{"formula": "glassy InGaZnO4", "case": "In atom (neighbours O at 2.11, 2.13, 2.19, 2.24 and 2.32 Å; nearest metal Zn at 3.11 Å; 4.28 Å from the defect) at an O vacancy (charge +1; the missing O was bonded to 1 In, 1 Ga and 1 Zn; nearest metals Ga at 1.7 Å, Zn at 2.1 Å, In at 2.4 Å, Zn at 3.0 Å and Ga at 3.5 Å)", "xc": "r²SCAN", "remark": "not checked against measurements; a learned potential made the glass; this method's Ga and In couplings were 30 to 70% too small in two measured radicals; the isotropic part lacks core polarization; this form is never the stable one in HSE06", "isotropic part of the ¹¹⁵In hyperfine tensor [MHz]": 74.2, "¹¹⁵In HFCC (smallest-magnitude principal component) [MHz]": 73.2, "¹¹⁵In hyperfine interaction along the principal axis of second-strongest coupling [MHz]": 73.5, "largest-magnitude principal value of the ¹¹⁵In hyperfine tensor [MHz]": 76.0}